Compound; Space group; System; Theory; Longitudinal modulus used as AMSET input [GPa]
AcP; Fm-3m; temperature: 600, bands: hse06, carriers: electrons, doping: 19; strained cells' stresses (r2SCAN+rVV10); 131